Calculations on intact adsorbed EtSH on adsorbate-free β-Si₃N₄(10-10) (coverage 0.76 × 10¹⁴ cm⁻²) with r2SCAN on r2SCAN+rVV10 geometries yield a change in vacuum level on adsorption (after minus before) of -1.26 eV.
Calculations on reacted SiH(NMe2)3 (split into C4H12N2Si (on Ga and O), H (on Ga) and C2H6N (on Ga)) on adsorbate-free β-Ga₂O₃(010) (coverage 0.73 × 10¹⁴ cm⁻²) with r2SCAN on r2SCAN+rVV10 geometries (remark: the surface is metastable, as it has a lower form; other products may be lower) yield a change in vacuum level on adsorption (after minus before) of -1.14 eV.
With r2SCAN on r2SCAN+rVV10 geometries, we obtain for reacted NH3 (split into CH5N (with CH3 from the slab, with no bond to the surface) and H (on O)) on (101) surface of α-cristobalite SiO₂ with OCH₃ at a coverage of 4.9 nm⁻² (coverage 0.61 × 10¹⁴ cm⁻²) (remark: other products may be lower) a change in vacuum level on adsorption (after minus before) of -0.15 eV.
Calculations on intact adsorbed Pt(MeCp)Me3 on bare GaN(10-10) (coverage 1.01 per nm²) with r2SCAN on r2SCAN+rVV10 geometries (remark: partly dissociated, with a bond stretched by over 18%; at best metastable, as a reacted form is lower) yield a change in vacuum level on adsorption (after minus before) of -0.67 eV.
With r2SCAN on r2SCAN+rVV10 geometries, we obtain for reacted acetylacetone (enol) (split into C5H7O2 (on Al) and H (on O)) on hydroxylated α-Al₂O₃(1-102) (4.1 terminal OH/nm², 4.1 bridging OH/nm²) (coverage 0.82 × 10¹⁴ cm⁻²) (remark: other products may be lower) a change in vacuum level on adsorption (after minus before) of -0.52 eV.
With r2SCAN on r2SCAN+rVV10 geometries, we obtain for intact adsorbed SiH2I2 on (0001) face of wurtzite-structure ZnO after hydroxylation, carrying 5.6 OH bridges per nm² (coverage 0.92 × 10¹⁴ cm⁻²) (remark: the slab has an unscreened polarization field; at best metastable, as a reacted form is lower; a bond of the surface opens) a change in vacuum level on adsorption (after minus before) of 2.22 eV.
Calculations on the adsorbed product of the step S-H* + InMe3 → S-InMe2* + CH4 on Ge(100)-(2×1) with every dimer capped by one SH and one H, the SH groups aligned on one side of the row (coverage 0.78 × 10¹⁴ cm⁻²) with r2SCAN on r2SCAN+rVV10 geometries (remark: the product may have lower forms) yield a change in vacuum level on adsorption (after minus before) of -0.31 eV.
Calculations on the adsorbed product of the step O-H* + TiCl4 → O-TiCl3* + HCl on surface-hydroxylated anatase TiO₂(001) (4.7 OH_t/nm²) (coverage 0.78 × 10¹⁴ cm⁻²) with r2SCAN on r2SCAN+rVV10 geometries (remark: the real surface's full reconstruction is left out; the product may have lower forms) yield a change in vacuum level on adsorption (after minus before) of 0.45 eV.